Computed values

When the initial uptake of dicarbonyl(cyclopentadienyl)(ethyl)ruthenium after the inhibitor acetylacetone (enol) (100 Pa; a full layer wherever it stays) on clean Ru(0001) vs. amorphous SiO2 with 4.1 OH/nm² (precursor at 10 Pa) is calculated with transition-state theory on rev-vdW-DF2//r2SCAN+rVV10 (no better than guessing on published processes) (remark: this method missed its lab check on sticking probabilities; first steps on ideal surfaces, not a film's selectivity; one patch of a glass that a learned potential made; the slab has a lower form; this approach missed its lab check on selectivity; uptake on Ru(0001) may be too high; uptake on SiO2 is rough), the base-10 logarithm of the uptake rate on Ru(0001) relative to SiO2 at 150 °C is -6.8, the base-10 logarithm of the uptake rate on Ru(0001) relative to SiO2 at 250 °C is -5.9 and the base-10 logarithm of the uptake rate on Ru(0001) relative to SiO2 at 350 °C is -5.2.